Calculated properties

* tetragonal NiPd₅Se (P4/mmm, No. 123): r2SCAN net magnetization 0.00 μB/atom
* triclinic AgMnF₆ (P-1, No. 2): r2SCAN+U net magnetization 0.25 μB/atom
* tetragonal Sc₂FeSnC (P4/mmm, No. 123): r2SCAN net magnetization 0.00 μB/atom
* GdFeC2 (Amm2): r2SCAN net magnetization 0.00 μB/atom